Na2FeF5 in C2/c was studied in r2SCAN+U (remark: without scattering by spins), where its BTE-calculated LTC along the a axis at 300 K using r2SCAN+U equals 1.35 W/m-K, its lattice thermal conductivity along the b axis at 300 K (BTE, r2SCAN+U) equals 1.29 W/m-K, its r²SCAN+U Boltzmann transport lattice thermal conductivity κ_lat along [001] at 300 K equals 1.97 W/m-K, its lattice thermal conductivity along the most conductive direction at 300 K (BTE, r2SCAN+U) equals 1.98 W/m-K and its average κL at 300 K without isotope scattering (r2SCAN+U, phonon BTE) equals 1.51 W/m-K.
Within r2SCAN+U, Zn2MnTa2O8 in C2/c (remark: without scattering by spins) is found to have a BTE-calculated LTC along the a axis at 300 K using r2SCAN+U of 3.14 W/m-K, a lattice thermal conductivity along the b axis at 300 K (BTE, r2SCAN+U) of 3.67 W/m-K, a r²SCAN+U Boltzmann transport lattice thermal conductivity κ_lat along [001] at 300 K of 5.35 W/m-K, a lattice thermal conductivity along the most conductive direction at 300 K (BTE, r2SCAN+U) of 5.35 W/m-K and an average κL at 300 K without isotope scattering (r2SCAN+U, phonon BTE) of 4.07 W/m-K.
Within r2SCAN+U, NiMn2V3(AsO4)6 in R3 (remark: without scattering by spins) is found to have a BTE-calculated LTC along the a axis at 300 K using r2SCAN+U of 1.91 W/m-K, a lattice thermal conductivity along the b axis at 300 K (BTE, r2SCAN+U) of 1.91 W/m-K, a r²SCAN+U Boltzmann transport lattice thermal conductivity κ_lat along [001] at 300 K of 2.20 W/m-K, a lattice thermal conductivity along the most conductive direction at 300 K (BTE, r2SCAN+U) of 2.20 W/m-K and an average κL at 300 K without isotope scattering (r2SCAN+U, phonon BTE) of 2.01 W/m-K.
Within r2SCAN+U, CrSbO4 in Cmmm (remark: without scattering by spins) is found to have a BTE-calculated LTC along the a axis at 300 K using r2SCAN+U of 45.75 W/m-K, a lattice thermal conductivity along the b axis at 300 K (BTE, r2SCAN+U) of 34.80 W/m-K, a r²SCAN+U Boltzmann transport lattice thermal conductivity κ_lat along [001] at 300 K of 75.59 W/m-K, a lattice thermal conductivity along the most conductive direction at 300 K (BTE, r2SCAN+U) of 75.59 W/m-K and an average κL at 300 K without isotope scattering (r2SCAN+U, phonon BTE) of 52.81 W/m-K.